First-principles data

Calculations on a film, in (100) orientation, of MnNaRb2F6 (≈12 Å thick, F → Br substitution at the outermost F sites) with AM05 yield a DOS near EF (about ±0.2 eV) of 0.165 states/eV per atom, a DOS spin polarization near EF of 77.43 % and a max. atomic spin moment ms of 3.953 μB.